Relaxed structures from a DFT study of interstitial C near the interface of SiO2 on 4H-SiC(1-100)

They can include metastable forms and reference structures, such as a clean host or a free molecule. Learned potentials proposed many of the starting structures, and made any amorphous part.

A periodic cell (C81H4O69Si112), relaxed in r2SCAN:
266
Lattice="12.3112 0 0 0 10.0772 0 -0.1149 0.7693 25.09" pbc="T T T"
Si 4.556 5.243 0.143
C 4.628 7.161 0.134
C 7.789 6.954 0.194
C 1.51 7.165 0.237
H 3.058 10.007 0.174
Si 1.498 5.274 0.321
Si 10.767 5.122 0.389
C 10.762 7.013 0.364
C 6.086 4.532 1.032
Si 6.207 7.692 1.038
Si 3.046 2.762 1.116
Si 3.084 7.734 1.12
Si 0.013 2.646 1.175
Si 6.111 2.681 1.163
C 0.017 4.523 1.195
C 9.211 4.54 1.21
C 3.058 4.654 1.178
Si 9.212 7.684 1.192
Si 12.298 7.738 1.177
C 3.062 9.603 1.196
C 6.195 9.609 1.156
C 9.204 9.63 1.178
C 12.25 9.622 1.191
Si 9.203 2.74 1.391
Si 1.522 0.173 2.044
Si 4.614 0.166 2.021
C 1.55 2.067 2.036
C 4.569 2.063 2.001
Si 7.674 0.16 2.101
Si 10.744 0.155 2.102
C 10.769 2.047 2.082
C 7.643 2.062 2.106
Si 6.144 5.191 2.849
Si 3.073 5.228 2.942
Si 9.21 5.21 2.946
C -0.008 7.088 2.943
C 3.076 7.117 2.914
C 6.169 7.089 2.854
Si -0.006 5.186 2.965
C 9.23 7.101 2.966
Si 1.537 2.692 3.822
Si 4.59 2.69 3.798
C 1.538 4.58 3.848
C 4.614 4.578 3.798
C 7.665 4.577 3.814
C 10.758 4.577 3.847
Si 1.535 7.728 3.822
Si 4.627 7.726 3.78
Si 7.68 7.714 3.816
Si 10.768 7.716 3.845
C 1.52 9.617 3.822
C 4.616 9.616 3.805
Si 7.662 2.693 3.863
Si 10.767 2.692 3.86
C 7.686 9.603 3.853
C 10.754 9.605 3.858
Si -0.01 0.168 4.726
Si 3.069 0.166 4.699
Si 6.14 0.168 4.714
Si 9.22 0.165 4.741
C -0.005 2.065 4.719
C 3.065 2.062 4.703
C 6.124 2.061 4.705
C 9.22 2.064 4.73
Si 1.527 5.212 5.622
Si 4.61 5.209 5.579
Si 7.674 5.212 5.594
Si 10.76 5.212 5.616
C 1.529 7.107 5.609
C 4.616 7.106 5.573
C 7.684 7.104 5.596
C 10.765 7.103 5.619
Si -0.016 2.696 6.495
Si 3.061 2.692 6.476
Si 6.136 2.691 6.472
Si 9.226 2.695 6.505
C -0.02 4.584 6.512
C 3.073 4.582 6.498
C 6.136 4.578 6.473
C 9.22 4.584 6.494
Si -0.013 7.73 6.508
Si 3.077 7.727 6.483
Si 6.148 7.73 6.477
Si 9.223 7.73 6.497
C -0.014 9.618 6.501
C 3.064 9.617 6.48
C 6.146 9.618 6.485
C 9.228 9.619 6.509
C 4.602 2.066 7.338
C 1.516 2.068 7.365
C 7.678 2.069 7.363
C 10.767 2.078 7.405
Si 4.604 10.248 7.36
Si 1.524 10.251 7.378
Si 7.685 10.252 7.378
Si 10.766 10.256 7.4
Si 6.136 5.215 8.242
C 6.157 7.107 8.249
Si -0.032 5.217 8.293
Si 3.071 5.213 8.286
Si 9.221 5.22 8.273
C -0.022 7.111 8.295
C 3.076 7.108 8.272
C 9.224 7.113 8.275
Si 1.504 2.691 9.135
Si 4.607 2.697 9.09
Si 7.676 2.701 9.132
C 7.668 4.588 9.108
Si 4.635 7.724 9.147
C 4.61 9.608 9.127
Si 10.766 2.707 9.195
C 1.507 4.581 9.157
C 4.622 4.586 9.175
C 10.741 4.599 9.22
Si 1.529 7.736 9.159
Si 7.688 7.741 9.158
Si 10.744 7.742 9.19
C 1.517 9.623 9.158
C 7.692 9.626 9.15
C 10.769 9.631 9.178
C 3.067 2.042 9.923
C 6.123 2.065 9.97
C 9.209 2.075 10.03
Si 3.075 10.222 10.014
Si 6.14 10.258 10.002
C 0 2.092 10.113
Si -0.011 10.265 10.084
Si 9.229 10.268 10.051
Si 1.499 5.232 10.923
Si 7.658 5.231 10.857
C 1.532 7.123 10.938
C 4.675 7.11 10.935
C 7.692 7.13 10.944
Si 4.66 5.216 10.99
Si 10.73 5.255 11.027
C 10.723 7.147 11.001
Si 3.05 2.698 11.621
Si 6.079 2.675 11.725
Si 9.221 2.686 11.803
C 3.047 4.586 11.753
C 9.132 4.562 11.787
Si 3.122 7.695 11.783
Si -0.017 7.762 11.816
Si 6.184 7.799 11.836
C 3.086 9.566 11.797
C 6.148 9.673 11.769
C 9.231 9.692 11.84
Si -0.002 2.754 11.931
C 6.217 4.548 11.87
C -0.03 4.648 11.928
Si 9.186 7.815 11.883
C -0.01 9.624 11.877
C 4.527 2.087 12.603
C 7.615 2.117 12.641
C 1.623 2.05 12.651
C 10.748 2.088 12.718
Si 1.574 10.224 12.679
Si 4.601 10.274 12.661
Si 7.66 10.329 12.677
Si 10.772 10.294 12.786
O 8.705 4.944 13.16
O 3.294 6.926 13.239
O -0.058 7.103 13.319
Si 7.161 4.449 13.54
Si 3.001 5.335 13.459
O 6.389 7.491 13.465
O 8.981 7.562 13.516
Si 0.093 5.503 13.614
H 10.68 2.474 13.745
O 7.318 2.834 13.896
O 2.131 2.516 13.956
Si 3.774 2.774 14.137
H 4.631 9.817 14.066
O 1.573 5.245 14.201
O 1.707 9.718 14.206
O 7.618 9.722 14.192
O 4.016 4.403 14.332
Si 7.66 8.092 14.34
O 10.828 9.835 14.356
O 11.381 5.067 14.778
O 6.657 5.123 14.886
O 4.204 2.095 15.512
O 2.781 7.775 15.738
Si 1.746 9.028 15.659
O 7.64 7.825 15.933
Si 11.179 9.442 15.892
O 0.226 8.55 15.977
Si 11.297 4.718 16.356
Si 6.089 5.198 16.398
O 5.055 6.45 16.443
O 10.95 3.142 16.496
O 9.941 8.711 16.588
O 2.266 10.158 16.711
O 11.49 0.66 16.786
Si 3.966 7.562 16.835
Si 4.17 2.875 16.935
O 5.452 3.83 16.982
O 10.082 5.544 17.006
O 2.913 3.883 17.089
O 0.41 4.966 17.13
O 4.592 9.064 17.118
Si 8.493 8.401 17.229
O 7.38 5.329 17.313
Si 11.645 2.068 17.489
O 0.883 2.461 17.725
Si 3.545 10.196 17.716
Si 1.489 3.961 17.834
O 7.766 9.708 17.912
O 4.138 1.612 17.956
Si 8.794 5.604 17.99
O 3.214 7.128 18.21
O 8.676 7.208 18.341
O 10.979 2.139 18.951
O 8.97 4.423 19.097
O 3.072 9.637 19.164
O 1.756 4.366 19.374
Si 7.973 10.307 19.442
Si 3.258 8.065 19.537
O 9.527 9.846 19.637
O 7.859 1.889 19.688
O 4.743 7.884 20.126
Si 8.506 3.348 20.257
O 2.018 7.633 20.449
O 11.638 8.209 20.372
O 6.914 9.485 20.403
Si 11.19 2.205 20.556
Si 10.597 9.413 20.765
Si 1.145 4.362 20.871
O 0.124 3.118 21.021
O 6.974 6.851 21.017
Si 6.072 8.193 20.983
O 11.431 0.693 21.106
O 9.815 2.867 21.101
O 0.333 5.764 21.062
Si 0.555 7.372 21.07
O 7.633 4.323 21.246
O 2.38 4.139 21.935
Si 7.633 5.762 22.042
O 9.606 8.967 21.954
O 9.131 6.397 22.405
O 5.508 8.393 22.483
O 0.604 7.901 22.584
Si 9.326 7.874 23.081
O 2.941 8.951 23.11
Si 2.712 4.485 23.481
O 6.898 5.839 23.49
Si 1.414 8.779 23.646
Si 4.487 8.909 23.598
O 4.058 5.395 23.732
O 0.77 10.298 23.686
O 7.647 0.894 23.841
O 4.952 10.491 23.752
O 10.496 0.947 23.899
O 1.428 5.392 23.916
O 10.636 8.097 24.033
O 8.007 8.312 23.952
C 8.07 3.74 24.115
H 10.671 5.448 24.07
Si 12.009 1.041 24.576
Si 6.171 1.077 24.563
Si 9.057 1.093 24.595
O 2.854 3.235 24.559
O -0.086 2.661 24.777
O 6.035 2.706 24.761
O 8.932 2.886 24.851
Si 7.526 5.655 25.078

A periodic cell (C81H4O69Si112, charge -2), relaxed in r2SCAN:
266
Lattice="12.3112 0 0 0 10.0772 0 -0.1149 0.7693 25.09" pbc="T T T"
C 4.669 7.198 0.116
C 1.524 7.15 0.22
H 3.075 10.02 0.174
Si 7.645 5.146 0.262
Si 1.475 5.244 0.311
C 7.795 7.082 0.298
Si 10.768 5.13 0.397
C 10.766 7.023 0.371
Si 6.138 2.74 1.147
Si 3.075 2.817 1.086
C 3.075 4.668 1.142
Si 3.119 7.721 1.091
Si 6.193 7.755 1.067
Si 0.012 2.652 1.173
Si 9.217 2.703 1.242
C -0.006 4.536 1.247
C 9.201 4.54 1.197
C 6.097 4.596 1.17
Si 0.005 7.739 1.167
Si 9.249 7.764 1.221
C 3.079 9.606 1.193
C 6.2 9.649 1.177
C 12.269 9.62 1.204
C 9.234 9.658 1.207
Si 1.54 0.187 2.029
Si 4.625 0.206 2.012
C 1.571 2.08 2.018
C 4.579 2.101 2.001
Si 7.695 0.193 2.095
Si 10.761 0.187 2.106
C 7.671 2.083 2.085
C 10.78 2.076 2.099
Si 3.09 5.235 2.897
Si 6.128 5.216 2.891
Si 9.212 5.211 2.948
C 0.003 7.099 2.949
C 3.091 7.13 2.907
C 6.173 7.121 2.886
Si -0.006 5.196 2.978
C 9.244 7.111 2.98
Si 1.551 2.708 3.8
Si 4.596 2.714 3.784
Si 7.682 2.714 3.832
Si 10.775 2.706 3.846
C 1.55 4.596 3.848
C 4.603 4.599 3.829
C 7.675 4.599 3.843
Si 1.552 7.74 3.805
Si 4.631 7.749 3.778
Si 7.69 7.736 3.816
Si 10.781 7.731 3.842
C 1.534 9.63 3.822
C 4.622 9.641 3.809
C 10.756 4.59 3.863
C 7.699 9.625 3.86
C 10.771 9.62 3.869
Si 0.006 0.184 4.717
Si 3.079 0.185 4.69
Si 6.151 0.189 4.702
Si 9.233 0.184 4.734
C 0.009 2.08 4.719
C 3.073 2.078 4.705
C 6.138 2.081 4.697
C 9.231 2.079 4.734
Si 1.54 5.222 5.61
Si 4.608 5.224 5.583
Si 7.687 5.225 5.599
Si 10.763 5.223 5.616
C 1.541 7.119 5.608
C 4.621 7.123 5.583
C 7.695 7.119 5.607
C 10.777 7.115 5.627
Si -0.003 2.707 6.482
Si 3.069 2.705 6.466
Si 6.148 2.706 6.454
Si 9.235 2.707 6.495
C -0.011 4.595 6.513
C 3.077 4.594 6.511
C 6.142 4.592 6.48
C 9.23 4.595 6.51
Si 0.001 7.741 6.499
Si 3.085 7.741 6.477
Si 6.157 7.744 6.471
Si 9.234 7.743 6.492
C 0 9.629 6.503
C 3.073 9.63 6.483
C 6.156 9.632 6.486
C 9.239 9.631 6.513
C 4.613 2.077 7.335
C 1.525 2.078 7.367
C 7.687 2.08 7.363
C 10.779 2.087 7.404
Si 1.535 10.261 7.37
Si 4.614 10.259 7.35
Si 7.695 10.263 7.368
Si 10.779 10.266 7.391
Si 6.145 5.223 8.236
Si -0.022 5.225 8.285
Si 3.078 5.221 8.282
Si 9.232 5.227 8.272
C -0.01 7.118 8.296
C 3.085 7.116 8.277
C 6.167 7.116 8.252
C 9.236 7.121 8.279
Si 1.514 2.697 9.127
Si 4.617 2.704 9.08
Si 7.686 2.707 9.123
C 7.677 4.595 9.113
Si 4.644 7.731 9.141
Si 7.698 7.747 9.15
C 4.62 9.615 9.127
C 7.702 9.633 9.149
Si 10.776 2.713 9.185
C 1.516 4.586 9.159
C 4.632 4.592 9.179
C 10.752 4.605 9.224
Si 1.54 7.742 9.153
Si 10.757 7.748 9.181
C 1.528 9.628 9.159
C 10.781 9.637 9.178
C 3.078 2.046 9.922
C 6.132 2.069 9.969
C 9.219 2.08 10.029
Si 3.085 10.226 10.008
Si 6.151 10.262 9.995
Si 9.238 10.273 10.04
C 0.01 2.096 10.112
Si 0.002 10.269 10.076
Si 1.51 5.233 10.915
Si 7.669 5.233 10.853
C 1.543 7.124 10.939
C 4.686 7.111 10.935
C 7.702 7.132 10.941
Si 4.67 5.217 10.984
Si 10.741 5.256 11.021
C 10.736 7.149 10.997
Si 3.06 2.699 11.614
Si 6.089 2.674 11.717
Si 9.231 2.686 11.797
C 3.057 4.586 11.753
C 9.143 4.563 11.791
Si 3.133 7.695 11.778
Si -0.006 7.761 11.81
Si 6.195 7.798 11.829
C 3.096 9.567 11.799
C 6.158 9.672 11.768
C 9.24 9.691 11.832
Si 0.007 2.752 11.921
C 6.228 4.547 11.871
C -0.018 4.646 11.922
Si 9.199 7.814 11.869
C 0.003 9.624 11.875
C 1.632 2.05 12.646
C 4.537 2.087 12.602
C 7.625 2.112 12.638
C 10.758 2.083 12.716
Si 1.585 10.225 12.677
Si 4.612 10.273 12.656
Si 7.671 10.323 12.671
Si 10.781 10.286 12.771
O 8.714 4.935 13.168
O 3.304 6.924 13.236
O -0.049 7.099 13.315
Si 7.169 4.44 13.535
Si 3.009 5.333 13.454
O 6.403 7.484 13.459
O 8.998 7.554 13.502
Si 0.105 5.496 13.598
H 10.693 2.466 13.744
O 7.328 2.826 13.896
O 2.137 2.518 13.952
Si 3.78 2.771 14.132
H 4.646 9.817 14.063
O 1.581 5.246 14.199
O 1.721 9.733 14.214
O 7.634 9.709 14.187
O 4.019 4.399 14.335
Si 7.679 8.078 14.327
O 10.829 9.797 14.333
O 11.384 5.039 14.747
O 6.656 5.104 14.884
O 4.2 2.081 15.506
O 2.804 7.767 15.714
Si 1.761 9.013 15.653
O 7.672 7.785 15.914
O 0.244 8.508 15.946
Si 11.197 9.4 15.862
Si 11.292 4.68 16.321
Si 6.086 5.176 16.394
O 5.063 6.436 16.43
O 10.955 3.102 16.459
O 9.971 8.672 16.579
O 11.535 0.631 16.72
O 2.267 10.119 16.736
Si 3.978 7.549 16.826
Si 4.16 2.852 16.932
O 5.439 3.812 16.977
O 10.067 5.499 16.955
O 2.901 3.857 17.081
O 0.401 4.94 17.093
O 4.607 9.049 17.104
Si 8.522 8.346 17.219
O 7.372 5.301 17.312
Si 11.645 2.026 17.456
O 0.873 2.444 17.715
Si 3.557 10.161 17.733
Si 1.475 3.946 17.823
O 7.78 9.643 17.885
O 4.133 1.588 17.952
Si 8.801 5.543 17.974
O 3.214 7.112 18.185
O 8.708 7.149 18.323
O 10.951 2.035 18.896
O 8.995 4.321 19.025
O 3.119 9.593 19.182
O 1.729 4.375 19.35
Si 7.962 10.222 19.432
Si 3.271 8.007 19.548
O 7.837 1.806 19.631
O 9.517 9.778 19.633
O 4.747 7.776 20.125
Si 8.5 3.261 20.204
O 1.99 7.582 20.397
O 11.618 8.169 20.373
O 6.905 9.377 20.358
Si 11.169 2.12 20.506
Si 1.07 4.349 20.835
Si 10.569 9.354 20.787
O 0.075 3.083 20.911
O 9.793 2.755 21.048
O 0.261 5.748 21.018
O 6.975 6.743 21.045
Si 6.082 8.083 21
Si 0.541 7.345 21.07
O 11.436 10.706 21.076
O 7.67 4.231 21.189
O 2.239 4.126 21.934
O 9.573 8.924 21.964
Si 7.676 5.645 22.099
O 9.166 6.367 22.378
O 5.51 8.386 22.466
O 0.651 7.88 22.57
Si 9.306 7.824 23.108
O 2.967 9.001 23.097
Si 2.455 4.566 23.482
Si 1.45 8.773 23.643
Si 4.516 8.94 23.6
O 5.563 5.452 23.714
C 6.984 5.457 23.714
O 3.357 5.882 23.686
O 0.78 10.28 23.685
O 5.009 10.509 23.73
O 10.517 0.83 23.9
O 7.678 0.92 23.88
O 1.037 5.178 24.008
O 10.639 8.056 24.027
O 8.009 8.287 23.996
H 10.681 5.448 24.089
O 2.895 3.335 24.509
Si 12.004 1.013 24.578
Si 6.198 1.125 24.576
Si 9.103 1.197 24.625
O -0.083 2.63 24.789
O 5.972 2.719 24.786
O 9.159 2.813 24.843
Si 4.548 6.018 24.951

A periodic cell (C81H4O69Si112, charge -1, net moment 1 μB), relaxed in r2SCAN:
266
Lattice="12.3112 0 0 0 10.0772 0 -0.1149 0.7693 25.09" pbc="T T T"
C 4.664 7.207 0.115
C 1.525 7.153 0.22
H 3.072 10.023 0.175
Si 1.479 5.249 0.321
Si 7.674 5.163 0.317
C 7.795 7.079 0.279
Si 10.777 5.133 0.393
C 10.768 7.026 0.374
Si 3.067 2.811 1.097
C 6.102 4.577 1.143
C 3.081 4.671 1.144
Si 3.11 7.729 1.099
Si 6.187 7.765 1.064
Si 0.014 2.651 1.177
Si 6.134 2.716 1.169
C -0.004 4.535 1.244
C 9.211 4.532 1.203
Si 0.009 7.742 1.172
Si 9.253 7.764 1.222
C 3.076 9.61 1.195
C 12.269 9.622 1.202
C 6.2 9.656 1.173
C 9.23 9.657 1.202
Si 9.222 2.692 1.257
Si 1.538 0.188 2.035
Si 4.62 0.202 2.019
C 1.568 2.081 2.026
C 4.577 2.096 2.006
Si 7.695 0.189 2.102
Si 10.762 0.181 2.108
C 7.671 2.08 2.093
C 10.781 2.071 2.098
Si 3.086 5.236 2.905
Si 6.125 5.212 2.893
C 0.004 7.098 2.948
C 3.089 7.13 2.907
C 6.173 7.117 2.873
Si -0.004 5.197 2.982
Si 9.217 5.209 2.961
C 9.243 7.108 2.974
Si 1.548 2.706 3.809
Si 4.595 2.71 3.794
Si 7.682 2.709 3.843
C 1.549 4.594 3.849
C 4.604 4.596 3.825
C 7.672 4.596 3.837
Si 1.551 7.74 3.812
Si 4.629 7.747 3.78
Si 7.689 7.732 3.819
Si 10.783 7.73 3.846
C 1.533 9.63 3.823
C 4.622 9.638 3.81
Si 10.775 2.701 3.852
C 10.758 4.588 3.863
C 7.698 9.62 3.86
C 10.769 9.618 3.868
Si 0.005 0.182 4.723
Si 3.078 0.182 4.697
Si 6.15 0.185 4.708
Si 9.233 0.18 4.739
C 0.007 2.078 4.721
C 3.072 2.076 4.707
C 6.138 2.078 4.7
C 9.231 2.077 4.735
Si 1.539 5.222 5.615
Si 4.609 5.223 5.586
Si 7.685 5.223 5.602
Si 10.765 5.222 5.621
C 1.541 7.118 5.609
C 4.622 7.121 5.579
C 7.694 7.116 5.604
C 10.776 7.113 5.625
Si -0.004 2.705 6.488
Si 3.069 2.703 6.472
Si 6.147 2.703 6.462
Si 9.235 2.705 6.501
C -0.01 4.594 6.513
C 3.078 4.593 6.509
C 6.142 4.59 6.479
C 9.229 4.594 6.507
Si 0.001 7.74 6.503
Si 3.085 7.739 6.481
Si 6.157 7.742 6.475
Si 9.234 7.742 6.495
C -0.001 9.628 6.504
C 3.073 9.628 6.484
C 6.156 9.63 6.487
C 9.239 9.63 6.513
C 4.613 2.075 7.337
C 1.525 2.077 7.367
C 7.687 2.078 7.364
C 10.778 2.086 7.405
Si 1.535 10.26 7.375
Si 4.614 10.258 7.355
Si 7.695 10.262 7.373
Si 10.778 10.264 7.396
Si 6.145 5.222 8.24
Si -0.021 5.224 8.288
Si 3.079 5.22 8.285
Si 9.231 5.226 8.275
C -0.01 7.117 8.296
C 3.086 7.115 8.275
C 6.167 7.115 8.251
C 9.236 7.12 8.277
Si 1.514 2.696 9.131
Si 4.618 2.703 9.085
Si 7.686 2.706 9.127
C 7.678 4.594 9.112
Si 4.645 7.73 9.144
C 4.62 9.614 9.128
C 7.702 9.632 9.149
Si 10.776 2.712 9.189
C 1.517 4.586 9.159
C 4.632 4.592 9.179
C 10.752 4.604 9.222
Si 1.54 7.741 9.156
Si 7.698 7.746 9.153
Si 10.757 7.747 9.184
C 1.528 9.628 9.159
C 10.781 9.636 9.178
C 3.078 2.046 9.923
C 6.133 2.068 9.97
C 9.22 2.079 10.03
Si 3.086 10.225 10.011
Si 6.151 10.262 9.998
Si 9.239 10.273 10.044
C 0.01 2.095 10.113
Si 0.002 10.269 10.079
Si 1.511 5.233 10.918
Si 7.669 5.233 10.855
C 1.544 7.124 10.938
C 4.687 7.111 10.934
C 7.703 7.131 10.94
Si 4.671 5.218 10.987
Si 10.742 5.257 11.023
C 10.737 7.149 10.997
Si 3.061 2.699 11.617
Si 6.09 2.674 11.721
Si 9.232 2.686 11.8
C 3.058 4.586 11.753
C 9.144 4.562 11.79
Si 3.134 7.696 11.78
Si -0.005 7.762 11.81
Si 6.195 7.798 11.83
C 3.097 9.567 11.799
C 6.159 9.672 11.769
C 9.241 9.691 11.833
Si 0.008 2.753 11.925
C 6.228 4.547 11.871
C -0.017 4.647 11.922
Si 9.2 7.814 11.87
C 0.004 9.625 11.875
C 1.633 2.051 12.648
C 4.538 2.087 12.603
C 7.627 2.113 12.64
C 10.759 2.084 12.717
Si 1.587 10.225 12.679
Si 4.613 10.273 12.659
Si 7.672 10.324 12.674
Si 10.783 10.288 12.773
O 8.715 4.936 13.165
O 3.307 6.924 13.237
O -0.046 7.101 13.314
Si 7.171 4.442 13.536
Si 3.012 5.333 13.457
O 6.403 7.482 13.459
O 8.999 7.554 13.502
Si 0.107 5.499 13.598
H 10.692 2.467 13.746
O 7.328 2.827 13.897
O 2.14 2.518 13.954
Si 3.783 2.771 14.134
H 4.646 9.816 14.065
O 1.583 5.246 14.199
O 1.723 9.731 14.214
O 7.634 9.709 14.189
O 4.022 4.4 14.335
Si 7.679 8.078 14.326
O 10.833 9.799 14.335
O 11.387 5.046 14.748
O 6.66 5.108 14.884
O 4.207 2.081 15.506
O 2.808 7.768 15.718
Si 1.764 9.013 15.654
O 7.672 7.786 15.914
O 0.248 8.51 15.95
Si 11.202 9.403 15.863
Si 11.302 4.687 16.32
Si 6.091 5.177 16.393
O 5.069 6.437 16.436
O 10.963 3.109 16.456
O 9.974 8.677 16.581
O 11.538 0.635 16.723
O 2.271 10.122 16.735
Si 3.982 7.55 16.826
Si 4.168 2.853 16.932
O 5.447 3.814 16.98
O 10.079 5.506 16.96
O 2.909 3.858 17.078
O 0.409 4.945 17.096
O 4.612 9.05 17.11
Si 8.524 8.354 17.212
O 7.379 5.3 17.311
Si 11.652 2.032 17.451
O 0.877 2.449 17.726
Si 3.561 10.166 17.73
Si 1.484 3.95 17.821
O 7.783 9.655 17.879
O 4.14 1.591 17.954
Si 8.807 5.556 17.964
O 3.221 7.113 18.19
O 8.706 7.159 18.324
O 10.946 2.05 18.891
O 8.997 4.347 19.039
O 3.12 9.6 19.182
O 1.745 4.382 19.35
Si 7.971 10.239 19.417
Si 3.271 8.016 19.543
O 7.848 1.824 19.628
O 9.523 9.789 19.627
O 4.748 7.79 20.133
Si 8.528 3.263 20.192
O 1.998 7.59 20.407
O 11.618 8.165 20.375
O 6.91 9.407 20.355
Si 11.185 2.126 20.495
Si 1.085 4.35 20.83
Si 10.584 9.368 20.771
O 0.086 3.088 20.908
O 0.276 5.747 21.027
O 6.987 6.784 21.041
Si 6.079 8.126 20.99
O 9.808 2.759 21.051
Si 0.547 7.346 21.067
O 11.457 10.711 21.062
O 7.713 4.24 21.214
O 2.245 4.107 21.94
Si 7.745 5.688 22.008
O 9.587 8.963 21.965
O 9.207 6.402 22.337
O 5.524 8.422 22.466
O 0.645 7.882 22.571
Si 9.337 7.855 23.093
O 2.965 8.996 23.096
Si 2.468 4.526 23.488
Si 1.444 8.778 23.639
Si 4.513 8.958 23.594
C 7.026 5.553 23.676
O 5.689 5.682 23.659
O 3.467 5.769 23.682
O 0.78 10.286 23.684
O 4.994 10.53 23.738
O 7.675 0.911 23.878
O 10.515 0.853 23.902
O 1.08 5.209 24
O 10.645 8.082 24.035
O 7.998 8.236 23.964
H 10.678 5.462 24.081
O 2.881 3.3 24.528
Si 12.006 1.021 24.577
Si 6.198 1.133 24.574
Si 9.098 1.205 24.622
O -0.08 2.638 24.789
O 6 2.742 24.777
O 9.123 2.827 24.842
Si 4.55 6.042 24.98
